Simulation summary

Calculations on Y<sub>2</sub>SbTe<sub>2</sub>S in No. 164 with SevenNet-0 (machine-learned potential) (remark: doubtful: it relaxed to a cell whose proportions differ from the given one's by over 8%) yield an E<sub>f</sub> of -1.2 eV atom⁻¹.
Calculations on WReS<sub>2</sub>Se<sub>2</sub> in No. 156 with DFT-LDA (remark: doubtful: it includes the strain energy of another functional's geometry) yield an E<sub>f</sub> of -0.5 eV atom⁻¹.
With DFT (PBEsol), we obtain for HfCrO2 in P321 an E<sub>f</sub> of -2.0 eV atom⁻¹.
Calculations on GaB<sub>2</sub>N<sub>3</sub> in No. 44 with DFT (PBEsol) yield an E<sub>f</sub> of -0.9 eV atom⁻¹.
Calculations on K<sub>2</sub>CaNI in No. 123 with DFT (PBE) yield an E<sub>f</sub> of -0.5 eV atom⁻¹.
Calculations on Ag<sub>5</sub>CuSn<sub>2</sub> in No. 25 with rSCAN (remark: doubtful: it includes the strain energy of another functional's geometry) yield an E<sub>f</sub> of 0.0 eV atom⁻¹.
Calculations on Sr2TiRuO6 in P4/mmm with DFT-LDA yield an E<sub>f</sub> of -3.0 eV atom⁻¹.
Calculations on V<sub>2</sub>SeS in No. 12 with rev-vdW-DF2 (remark: doubtful: it includes the strain energy of another functional's geometry) yield an E<sub>f</sub> of -0.8 eV atom⁻¹.
With PBE+U, we obtain for RbGd<sub>2</sub>Au<sub>3</sub>Te<sub>5</sub> in No. 63 an E<sub>f</sub> of -1.1 eV atom⁻¹.
With DFT-LDA, we obtain for 2H-CuGaO2 in P63/mmc (remark: doubtful: it includes the strain energy of another functional's geometry) an E<sub>f</sub> of -1.5 eV atom⁻¹.
Calculations on Nb<sub>5</sub>Te<sub>4</sub> in No. 87 with r²SCAN+rVV10 (remark: doubtful: it includes the strain energy of another functional's geometry) yield an E<sub>f</sub> of -0.4 eV atom⁻¹.
Calculations on SiC in No. 156 with DFT (PBEsol) (remark: doubtful: it includes the strain energy of another functional's geometry) yield an E<sub>f</sub> of 0.2 eV atom⁻¹. Measurements on SiC (β, cubic, F-43m) find a formation enthalpy of -0.338 eV/atom (298 K).